| crystal | method | energy relative to the C2221 structure [meV/atom] |
|---|---|---|
| fluorite-type SiO2 | BKS (force field) | 738.6 |